Computed values

According to rev-vdW-DF2, Al(CH3) adsorbed on Al-terminated Al3Ti(110) precovered with 10.7 C per nm² (1.4 nm² cell) (remark: the surface itself rearranges; the layer has a lower arrangement that the search missed; may include a further rebuilding of the surface) has a shortest bond from adsorbate Al to surface Al of 2.59 Å, a shortest bond from adsorbate Al to surface Ti of 2.76 Å, a Al-C bond length within the adsorbate of 1.96 Å and a C-H bond length within the adsorbate of 1.10 Å.